First-principles data

Crystal	Case	Theory	Remark	NQCC C_Q for ¹⁷O [MHz]
amorphous In-Ga-Zn-O (In:Ga:Zn = 2:1:1)	O atom (bonded to 2 In and 2 Ga; to 1 In and 2 Ga without the defect; 2.59 Å from the defect) at an O vacancy with one H 2.3 Å away (charge -1; as H on metal; the missing O was bonded to 1 In and 2 Ga; the metals nearest to the vacant site are Ga at 1.7 Å, In at 1.7 Å, Ga at 2.2 Å, Zn at 3.2 Å and In at 3.2 Å)	HSE06 on r2SCAN geometries	such values missed their lab check; a learned potential made the glass; it may ionize in a larger cell; metals trap two of the electrons, and in HSE06 such forms are almost never as stable as charge +1; the sign means little, as η is near 1	3.04